{"compound": "La6O12W", "space_group": "R-3", "system": "interstitial Na (Na_i)", "method": "the study of a defect (r²SCAN, against HSE06's band edges, with one trapped carrier's self-interaction removed)", "E_form (mid-gap Fermi level, growth conditions favoring the defect) [eV]": -0.02, "Na_i formation energy (E_F at midgap, elemental Na reference) [eV]": -0.74}
{"compound": "hexagonal Al4C4Si", "system": "interstitial Zn (Zn_i)", "method": "the study of a defect (r²SCAN, against HSE06's band edges, with one trapped carrier's self-interaction removed)", "E_form (mid-gap Fermi level, growth conditions favoring the defect) [eV]": 3.46, "interstitial formation energy at mid-gap (elemental reference) [eV]": 3.46}
{"compound": "AlAsGaP", "space_group": "R3m", "system": "Al-site Pt (Pt_Al)", "method": "the study of a defect (r²SCAN, against HSE06's band edges)", "E_form (mid-gap Fermi level, growth conditions favoring the defect) [eV]": 2.83}
{"compound": "Br8In6Sn", "space_group": "R-3", "system": "In-site Zn (Zn_In)", "method": "the study of a defect (r²SCAN+rVV10, against HSE06's band edges)", "E_form (mid-gap Fermi level, growth conditions favoring the defect) [eV]": 0.71}
{"compound": "BeMgSe2", "space_group": "I-42d", "system": "Mg-site Au (Au_Mg)", "method": "the study of a defect (r²SCAN, against HSE06's band edges, with one trapped carrier's self-interaction removed)", "E_form (mid-gap Fermi level, growth conditions favoring the defect) [eV]": 0.52}
{"compound": "CdIn4Sb4Se", "space_group": "R3m", "system": "interstitial P (P_i)", "method": "the study of a defect (r²SCAN+rVV10, against HSE06's band edges)", "E_form (mid-gap Fermi level, growth conditions favoring the defect) [eV]": 2.10, "interstitial formation energy at mid-gap (elemental reference) [eV]": 1.80}
{"compound": "AlIn2N3", "space_group": "Cmc2_1", "system": "Al-site Co (Co_Al)", "method": "the study of a defect (r²SCAN, against HSE06's band edges)", "E_form (mid-gap Fermi level, growth conditions favoring the defect) [eV]": 1.52}
{"compound": "Ag2MgBr4", "space_group": "I-42m", "system": "Se on Br's site", "method": "the study of a defect (r²SCAN+rVV10, against HSE06's band edges, with one trapped carrier's self-interaction removed)", "E_form (mid-gap Fermi level, growth conditions favoring the defect) [eV]": 0.84}
{"compound": "moganite (silicon dioxide)", "space_group": "C2/c", "system": "Si-site Cr (Cr_Si)", "method": "the study of a defect (r²SCAN, against HSE06's band edges)", "E_form (mid-gap Fermi level, growth conditions favoring the defect) [eV]": 1.39}
{"compound": "Be2CuGaS4", "space_group": "I-42m", "system": "Ga-site Co (Co_Ga)", "method": "the study of a defect (r²SCAN, against HSE06's band edges)", "E_form (mid-gap Fermi level, growth conditions favoring the defect) [eV]": -0.31}
{"compound": "Cu2In2SeS3", "space_group": "C2", "system": "Bi on Se's site", "method": "the study of a defect (r²SCAN, against HSE06's band edges)", "E_form (mid-gap Fermi level, growth conditions favoring the defect) [eV]": 1.36, "ΔH_f of the defect at E_F = E_VBM + E_g/2 on its energetically preferred site, in its most favorable growth limit [eV]": 1.36}
{"compound": "BeCd3Se4", "space_group": "P-43m", "system": "Se-site Sb (Sb_Se)", "method": "the study of a defect (r²SCAN+rVV10, against HSE06's band edges, with one trapped carrier's self-interaction removed)", "E_form (mid-gap Fermi level, growth conditions favoring the defect) [eV]": 1.21}
{"compound": "alumotantite (aluminium tantalate)", "system": "O-site F (F_O)", "method": "the study of a defect (r²SCAN, against HSE06's band edges, with one trapped carrier's self-interaction removed)", "E_form (mid-gap Fermi level, growth conditions favoring the defect) [eV]": -0.81, "ΔH_f of the defect at E_F = E_VBM + E_g/2 on its energetically preferred site, in its most favorable growth limit [eV]": -1.02}
{"compound": "3R-molybdenum diselenide", "system": "interstitial Pd (Pd_i)", "method": "the study of a defect (r²SCAN+rVV10, against HSE06's band edges)", "E_form (mid-gap Fermi level, growth conditions favoring the defect) [eV]": 1.46, "interstitial formation energy at mid-gap (elemental reference) [eV]": 1.43}
{"compound": "Ag2HgSiTe4", "space_group": "I-42m", "system": "Ag-site Pt (Pt_Ag)", "method": "the study of a defect (r²SCAN+rVV10, against HSE06's band edges)", "E_form (mid-gap Fermi level, growth conditions favoring the defect) [eV]": 2.12}
{"compound": "6H-SiC", "space_group": "P63mc", "system": "Al on Si's site", "method": "the study of a defect (r²SCAN, against HSE06's band edges, with one trapped carrier's self-interaction removed)", "E_form (mid-gap Fermi level, growth conditions favoring the defect) [eV]": 0.72, "ΔH_f of the defect at E_F = E_VBM + E_g/2 on its energetically preferred site, in its most favorable growth limit [eV]": 0.72}
{"compound": "CdTe2Zn", "space_group": "I-42d", "system": "Te-site Ge (Ge_Te)", "method": "the study of a defect (r²SCAN+rVV10, against HSE06's band edges)", "E_form (mid-gap Fermi level, growth conditions favoring the defect) [eV]": 1.77}
{"compound": "Bi12O20Sn", "space_group": "I23", "system": "Sn-site Sc (Sc_Sn)", "method": "the study of a defect (r²SCAN, against HSE06's band edges)", "E_form (mid-gap Fermi level, growth conditions favoring the defect) [eV]": 0.23, "ΔH_f of the defect at E_F = E_VBM + E_g/2 on its energetically preferred site, in its most favorable growth limit [eV]": 0.23}
{"compound": "Mg2SeTe", "space_group": "R3m", "system": "Se-site Bi (Bi_Se)", "method": "the study of a defect (r²SCAN+rVV10, against HSE06's band edges)", "E_form (mid-gap Fermi level, growth conditions favoring the defect) [eV]": 1.04}
{"compound": "CdSeTe4Zn4", "space_group": "Imm2", "system": "Se-site Cl (Cl_Se)", "method": "the study of a defect (r²SCAN+rVV10, against HSE06's band edges)", "E_form (mid-gap Fermi level, growth conditions favoring the defect) [eV]": 0.63, "ΔH_f of the defect at E_F = E_VBM + E_g/2 on its energetically preferred site, in its most favorable growth limit [eV]": 0.63}
{"compound": "MgHg2S3", "space_group": "Imm2", "system": "interstitial Co", "method": "the study of a defect (r²SCAN+rVV10, against HSE06's band edges)", "E_form (mid-gap Fermi level, growth conditions favoring the defect) [eV]": 0.85, "interstitial formation energy at mid-gap (elemental reference) [eV]": 0.19}
{"compound": "ZnCN2", "space_group": "I-42d", "system": "interstitial S", "method": "the study of a defect (r²SCAN, against HSE06's band edges)", "E_form (mid-gap Fermi level, growth conditions favoring the defect) [eV]": 4.40, "interstitial formation energy at mid-gap (elemental reference) [eV]": 2.43}
{"compound": "orthorhombic ruthenium sesquisilicide", "system": "interstitial Co (Co_i)", "method": "the study of a defect (r²SCAN, against HSE06's band edges)", "E_form (mid-gap Fermi level, growth conditions favoring the defect) [eV]": 1.33, "interstitial formation energy at mid-gap (elemental reference) [eV]": 0.85}
{"compound": "Bi14Mo5O36", "space_group": "C2", "system": "interstitial Na (Na_i)", "method": "the study of a defect (r²SCAN, against HSE06's band edges, with one trapped carrier's self-interaction removed)", "E_form (mid-gap Fermi level, growth conditions favoring the defect) [eV]": 0.07, "interstitial formation energy at mid-gap (elemental reference) [eV]": -2.10}